DFT results

r²SCAN predicts that GaP (001) covered by Sb has an interfacial energy per unit area (γ_int) of 0.76 J/m^2. r²SCAN predicts that ScNiSi on diamond(111) has an interfacial energy per unit area (γ_int) of 3.12 J/m^2.